DFT results

Task: estimate the r2SCAN+rVV10 result for the reaction Si-H* + Si3H8 → Si-SiH3* + SiH3(SiH3) on H–Si(110) (every top-layer Si singly H-terminated) (1.25 nm² of surface per supercell).
Answer: length of the new Si-Si bond in the product 2.36 Å